{"formula": "ZrGeO4", "sg": "P-4m2", "xc": "PBEsol", "remark": "doubtful", "directional harmonic mean hole mass ⟨1/mh*⟩⁻¹ [m0]": 1.557}
{"formula": "marcasite FeS2", "case": "+1.5% equibiaxial strain in (001)", "xc": "PBE", "remark": "doubtful", "directional harmonic mean hole mass ⟨1/mh*⟩⁻¹ [m0]": 0.878}
{"formula": "Cd2B2O5", "sg": "P-1", "xc": "PBEsol", "remark": "doubtful", "directional harmonic mean hole mass ⟨1/mh*⟩⁻¹ [m0]": 3.508}
{"formula": "wurtzite MgSe", "sg": "P63mc", "xc": "PBEsol+D3", "directional harmonic mean hole mass ⟨1/mh*⟩⁻¹ [m0]": 0.501}
{"formula": "SrCaTi2O6", "sg": "Cmcm", "case": "+2% equibiaxial strain in (001)", "xc": "revPBE", "remark": "doubtful", "directional harmonic mean hole mass ⟨1/mh*⟩⁻¹ [m0]": 1.820}
{"formula": "CsLiTeO4", "sg": "I-4", "xc": "LDA", "directional harmonic mean hole mass ⟨1/mh*⟩⁻¹ [m0]": 2.090}
{"formula": "In2GaAlP4", "sg": "P-4m2", "case": "-0.5% biaxial strain in the (001) plane", "xc": "PBEsol", "directional harmonic mean hole mass ⟨1/mh*⟩⁻¹ [m0]": 0.208, "total energy per atom referenced to zero strain [meV per atom]": 0.405, "⟨σ∥⟩ (tension positive) [GPa]": -0.545}
{"formula": "defect chalcopyrite HgGa2S4", "sg": "I-4", "case": "+2% uniaxial deformation along [001], cell otherwise fixed", "xc": "PBEsol", "directional harmonic mean hole mass ⟨1/mh*⟩⁻¹ [m0]": 0.385, "total energy per atom referenced to zero strain [meV per atom]": 1.420, "axial stress under uniaxial loading (tensile positive) [GPa]": 1.192}
{"formula": "Ge2SeTe", "sg": "Pmn21", "case": "[001]–[010] shear strain: +2.25%", "xc": "rev-vdW-DF2", "remark": "doubtful: the gap is so narrow that the bands may be inverted", "directional harmonic mean hole mass ⟨1/mh*⟩⁻¹ [m0]": 0.181}
{"formula": "GeSi2", "sg": "I-4m2", "case": "-1% uniaxial strain along [001]", "xc": "PBEsol", "directional harmonic mean hole mass ⟨1/mh*⟩⁻¹ [m0]": 0.198, "total energy per atom referenced to zero strain [meV per atom]": 0.724, "axial stress under uniaxial loading (tensile positive) [GPa]": -1.084}
{"formula": "o-HfO2", "sg": "Pca21", "case": "-2% uniaxial deformation along [100]", "xc": "PBEsol", "directional harmonic mean hole mass ⟨1/mh*⟩⁻¹ [m0]": 1.852, "total energy per atom referenced to zero strain [meV per atom]": 4.849, "axial stress under uniaxial loading (tensile positive) [GPa]": -7.015}
{"formula": "WMo3O8", "sg": "Pmm2", "xc": "r2SCAN+rVV10", "directional harmonic mean hole mass ⟨1/mh*⟩⁻¹ [m0]": 0.492}
{"formula": "TiSiO4", "sg": "I-4", "xc": "PBEsol", "remark": "doubtful", "directional harmonic mean hole mass ⟨1/mh*⟩⁻¹ [m0]": 1.647}
{"formula": "GeSi2N4", "sg": "Cc", "xc": "LDA", "remark": "doubtful", "directional harmonic mean hole mass ⟨1/mh*⟩⁻¹ [m0]": 1.347}
{"formula": "K2ScBO4", "sg": "F-43m", "xc": "MS2", "remark": "doubtful", "directional harmonic mean hole mass ⟨1/mh*⟩⁻¹ [m0]": 1.714}
{"formula": "rodolicoite (FePO4)", "case": "-0.5% equibiaxial strain in (11-20)", "xc": "PBEsol", "remark": "not the ground state; doubtful: the result may have an error that comes from the set-up or the analysis", "directional harmonic mean hole mass ⟨1/mh*⟩⁻¹ [m0]": 4.024}
{"formula": "ZnAl2O4 spinel", "sg": "Fd-3m", "xc": "r2SCAN+D3(BJ)", "remark": "doubtful", "directional harmonic mean hole mass ⟨1/mh*⟩⁻¹ [m0]": 0.940}
{"formula": "InGaAlP3", "sg": "P3m1", "case": "+2.25% equibiaxial strain in (11-20), other strain components zero", "xc": "PBEsol", "directional harmonic mean hole mass ⟨1/mh*⟩⁻¹ [m0]": 0.240, "total energy per atom referenced to zero strain [meV per atom]": 12.23, "⟨σ∥⟩ (tension positive) [GPa]": 3.870}
{"formula": "Al3PAs2", "sg": "Cc", "xc": "PBEsol", "directional harmonic mean hole mass ⟨1/mh*⟩⁻¹ [m0]": 0.272, "energy per atom referenced to the Imm2 atomic arrangement [meV per atom]": -0.443}
{"formula": "HfSi2O6", "sg": "C222", "case": "at a pressure of 12 GPa", "xc": "PBEsol", "directional harmonic mean hole mass ⟨1/mh*⟩⁻¹ [m0]": 2.124}
{"formula": "rock-salt LiBr", "sg": "Fm-3m", "case": "at a pressure of 1 GPa", "xc": "PBEsol", "remark": "doubtful", "directional harmonic mean hole mass ⟨1/mh*⟩⁻¹ [m0]": 0.836}
{"formula": "ZrSi3C4", "sg": "P3m1", "xc": "PBE", "directional harmonic mean hole mass ⟨1/mh*⟩⁻¹ [m0]": 0.223}
{"formula": "Al4SbAs3", "sg": "P-43m", "xc": "r2SCAN+D3(BJ)", "directional harmonic mean hole mass ⟨1/mh*⟩⁻¹ [m0]": 0.241}
{"formula": "Cd2Zn6S5Se3", "sg": "P3m1", "case": "+1.5% biaxial strain in the (11-20) plane", "xc": "PBEsol", "directional harmonic mean hole mass ⟨1/mh*⟩⁻¹ [m0]": 0.345, "total energy per atom referenced to zero strain [meV per atom]": 3.305, "⟨σ∥⟩ (tension positive) [GPa]": 1.747}
{"formula": "In2BP2As", "sg": "Imm2", "xc": "SCAN", "directional harmonic mean hole mass ⟨1/mh*⟩⁻¹ [m0]": 0.158}
{"formula": "BaSrTiPbO6", "sg": "Pmm2", "case": "+2.4% equibiaxial strain in (001)", "xc": "PBE+rVV10L", "remark": "doubtful", "directional harmonic mean hole mass ⟨1/mh*⟩⁻¹ [m0]": 1.203}
{"formula": "BaCaH4", "sg": "Pmn21", "xc": "PBE+D3(BJ)", "directional harmonic mean hole mass ⟨1/mh*⟩⁻¹ [m0]": 1.195}
{"formula": "AsCl3", "sg": "P212121", "xc": "r2SCAN+D3(BJ)", "remark": "doubtful", "directional harmonic mean hole mass ⟨1/mh*⟩⁻¹ [m0]": 3.426}
{"formula": "ScGa2N3", "sg": "Cm", "xc": "PBEsol", "remark": "doubtful", "directional harmonic mean hole mass ⟨1/mh*⟩⁻¹ [m0]": 0.870}
{"formula": "Ga3AlP4", "sg": "R3m", "case": "at a pressure of 4.5 GPa", "xc": "PBE", "directional harmonic mean hole mass ⟨1/mh*⟩⁻¹ [m0]": 0.277}
{"formula": "Sr3Hf2SnO9", "sg": "P4/mmm", "case": "at a pressure of 5 GPa", "xc": "r2SCAN", "directional harmonic mean hole mass ⟨1/mh*⟩⁻¹ [m0]": 1.298}
{"formula": "Ba2TiSnO6", "sg": "P4/mmm", "xc": "LAK", "remark": "doubtful", "directional harmonic mean hole mass ⟨1/mh*⟩⁻¹ [m0]": 1.173}